Calculated properties

Formula	Space group	System	Functional	Remark	Result
(11-20) trigonal AlNbZrC surface	P-3m1, trigonal	8.0 Å film	r2SCAN+rVV10+SOC	-	theoretical E_gap 0.00 eV
(10-10) NiAs-type NbS surface	-	8.5 Å film	HSE12s	doubtful: it includes the strain energy of another functional's geometry	E_surf 1.02 J m-2
(10-10) hexagonal Al3AuRh2Zr3 surface	P-62m, hexagonal	12.5 Å film	r2SCAN+SOC	-	E_vac − E_F 3.91 eV
pyrochlore Nb2Ca2O7	-	Sn-for-Nb substitution, 1 in 8	r²SCAN	-	M_tot per cell 1 μB; maximum local spin moment 0.248 μB
trigonal Zn8TiMg3	P3m1, trigonal	Cd-for-Mg substitution (next to 4 Mg and 12 Zn), 1 in 9	r²SCAN	-	ΔE_sub 0.35 eV
monoclinic Pd5Mn	C2/m, monoclinic	-	r²SCAN	not the ground state	K_0 169 GPa
CaMgYZn	P4mm	(110) surface, 7.6 Å film	HSE12s	-	density of states within about 0.2 eV of the Fermi energy 0.781 states/eV per atom
triclinic BiSrNO5	P1, triclinic	neutral vacancy on the O sublattice (site 5 of 6), 32-atom cell, from the pure elements	PBEsol	-	E_form 3.87 eV
(101) tetragonal AuScBa surface	P4/nmm, tetragonal	12.1 Å film	HSE03+SOC	-	E_vac − E_F 3.02 eV
hexagonal In3CoY8	P6_3mc, hexagonal	neutral Y self-interstitial, 24-atom cell, from the pure elements	PBEsol	-	E_form 3.17 eV
monoclinic GaIn2P3	P2_1, monoclinic	Pb-for-In substitution (site 2 of 2), 1 in 8	r²SCAN	-	ΔE_sub 1.71 eV
orthorhombic IrWNb6	Amm2, orthorhombic	-	r²SCAN	-	a 4.567 angstrom; cell length b 6.491 angstrom; unit-cell parameter c 9.209 angstrom
orthorhombic CrNb5	Cmmm, orthorhombic	Zr-for-Nb substitution (site 2 of 3), 10% Zr	r²SCAN	-	a 4.771 angstrom; cell length b 13.38 angstrom; unit-cell parameter c 3.251 angstrom; mean dopant–neighbour distance over the 14 closest atoms 3.050 angstrom; volume change per atom 2.010 %
(11-20) rhombohedral AlCdSbS surface	R3m, rhombohedral	4.3 Å film	r2SCAN+SOC	doubtful: it includes the strain energy of another functional's geometry	E_surf 0.41 J m-2
(11-20) rhombohedral Ga2Zn2LaCa2 surface	R-3m, rhombohedral	4.4 Å film	r2SCAN+D3(BJ)	-	density of states within about 0.2 eV of the Fermi energy 0.698 states/eV per atom
hexagonal Al5Ga	P-6m2, hexagonal	Cu-for-Ga substitution, 1 in 4	r²SCAN	-	ΔE_sub -0.11 eV
rhombohedral IrAcH6	R-3m, rhombohedral	Zr-for-Ac substitution, 1 in 4	PBEsol0	-	theoretical width of the largest electronic gap close to E_F 1.802 eV; theoretical E_LUMO − E_HOMO 0.000 eV; M_tot per cell 1 μB; maximum local spin moment 0.623 μB
trigonal Fe2Si	P-3m1, trigonal	Al-for-Si substitution, 1 in 12	HSE12s	-	density of states within about 0.4 eV of the Fermi energy 0.343 states/eV per atom; spin polarization around the Fermi energy -42.30 %; M_tot per cell 59.41 μB; maximum local spin moment 3.124 μB
(001) orthorhombic In6Ti5 surface	Immm, orthorhombic	19.8 Å film	r2SCAN+D3(BJ)	-	density of states within about 0.2 eV of the Fermi energy 0.846 states/eV per atom
hexagonal SnCu3	P6_3/mmc, hexagonal	Co-for-Sn substitution, 1 in 6	PBEsol	-	density of states within about 0.4 eV of the Fermi energy 0.414 states/eV per atom; spin polarization around the Fermi energy -25.92 %; M_tot per cell 1.648 μB; maximum local spin moment 1.464 μB
rhombohedral ordered Sc0.5Al0.5N	R3m, rhombohedral	-	HSE06	-	theoretical width of the largest electronic gap close to E_F 3.928 eV; theoretical E_LUMO − E_HOMO 3.928 eV
BaO2	Pnma	-	HSE06	-	theoretical E_gap 4.19 eV
monoclinic Au3BaGe	C2/m, monoclinic	Al-for-Ge substitution, 1 in 6	SG4	-	density of states within about 0.4 eV of the Fermi energy 0.379 states/eV per atom
orthorhombic TiNi	Pnma, orthorhombic	-	v2-sregTM	-	density of states within about 0.2 eV of the Fermi energy 0.903 states/eV per atom